DFT results

HSE gives an O vacancy in amorphous In-Sn oxide (In:Sn = 9:1) (mean over 7 sites with 3 In around the O site, Fermi level at the conduction band minimum, against ½O2) (remark: a learned potential made the glass; not checked against measurements) an E^f (q = +2) of 1.16 eV.
RPBE//rev-vdW-DF2 gives CH3NC(CH2)NCH2 on Al/Cu-terminated η2-CuAl(001) (axis setting b < c < a) (remark: the same calculation in rev-vdW-DF2 missed its lab check) a ΔE_form with CH4, NH3 and H2 gases as the energy reference of 5.55 eV.
r²SCAN gives O_i near the a-Al2O3/a-InGaZn4O7 interface (4.3 Å into the amorphous InGaZn4O7 from interface 1, bonded to 1 Ga + 1 In + 2 Zn at charge 0, bonded to 2 Al + 1 In + 1 Zn at charge -2, Fermi level at the VBM of amorphous InGaZn4O7, against O2 molecules) (remark: one site in one model; its depth differs with its charge; not checked against measurements) a defect formation energy E_f for q = -1 of 2.03 eV.
RPBE//rev-vdW-DF2 predicts that RuO on Al/Ru-terminated RuAl(110) (remark: the same calculation in rev-vdW-DF2 missed its lab check; some starts fell apart, so it may be short-lived) has a formation energy with Ru(s), H2O(g) and H2(g) as reference states of 1.30 eV.
optB88-vdW//rev-vdW-DF2 predicts that COOH on ethylbenzene-modified Ru(10-15) (1.8 ethylbenzene molecules nm⁻²) (1.69 nm² cell, PhEt: ethylbenzene) (remark: the same calculation in rev-vdW-DF2 missed its lab check on clean surfaces) has a ΔE_form with H2O, CH4 and H2 gases as the energy reference of 0.64 eV.
HISS predicts that one H substituting for O in amorphous SnO2 (mean over sites, Fermi level at the conduction band minimum, against ½O2 and ½H2) (remark: a learned potential made the glass; not checked against measurements) has an E^f (q = +1) of 3.04 eV.
r²SCAN+rVV10//rev-vdW-DF2 gives TaCp(NH) adsorbed on N-terminated ε-TaN(10-11) (remark: the same calculation in rev-vdW-DF2 missed its lab check) a formation energy (reference phases: Ta(s), CH4(g), NH3(g), H2(g)) of 2.78 eV.
HSE gives a missing Si atom near the SiO2/4H-SiC(11-20) interface (0.7 Å into the 4H-SiC from interface 1, at a site bonded to 3 C + 1 O, Fermi level at the VBM of 4H-SiC, against Si) (remark: one site in one model; not checked against measurements) a defect formation energy E_f for q = -2 of 11.75 eV and a defect formation energy E_f for q = -3 of 14.80 eV.
r²SCAN gives O-vacancy defect in an a-Sn-Zn-O film composition of Sn:Zn = 2:1 (atomic) (mean across sites, E_F at CBM, reservoir ½O2) (remark: a learned potential made the glass; not checked against measurements) an E^f (q = +2) of 2.28 eV.
RPBE//rev-vdW-DF2 predicts that CHCHNH2 on Al-terminated NiAl(100) (remark: the same calculation in rev-vdW-DF2 missed its lab check) has a ΔE_form with CH4, NH3 and H2 gases as the energy reference of 1.57 eV.
optB88-vdW//rev-vdW-DF2 predicts that atomic H adsorbed on Mo(321) precovered with 1.8 PhEt per nm² (1.67 nm² cell, PhEt: ethylbenzene) (remark: the same calculation in rev-vdW-DF2 missed its lab check on clean surfaces) has a formation energy referenced to gas-phase H2 of -0.74 eV.
HISS predicts that interstitial O near the orthorhombic HfO2(100)/amorphous SiO2 interface (0.5 Å into the amorphous SiO2 from interface 1, bonded to 1 Hf + 1 O at charge +1, bonded to 1 Hf + 1 Si at charge -2, Fermi level at the VBM of orthorhombic HfO2, against O2 molecules) (remark: one site in one model; not checked against measurements) has a defect formation energy E_f for q = +1 of -1.44 eV, a defect formation energy E_f for q = 0 of 1.24 eV, a defect formation energy E_f for q = -1 of 4.30 eV and a defect formation energy E_f for q = -2 of 6.47 eV.